r2SCAN+rVV10 predicts that the reaction Si-H* + Ti(C5Me5)(OMe)3 → Si-Ti(C5Me5)(OMe)2* + MeOH (ligand exchange on a hydrogen-ended surface) on H/Si(100)-(2×1) with one H at each end of every dimer (simulation box cross-sectional area: 1.18 nm2) has a newly formed Ti–Si bond distance in the final state of 2.73 angstrom.